Computed values

At the hybrid DFT (HSE06) level, NbPt3 (Pm-3m) shows a lowest optical phonon at the zone centre (negative if imaginary) of 103.9 cm⁻¹.